Simulation summary

compound, symmetry, theory, energy of formation [eV per atom]
Ba6Mg6In4GaGe, P-62m, mBEEF, -0.31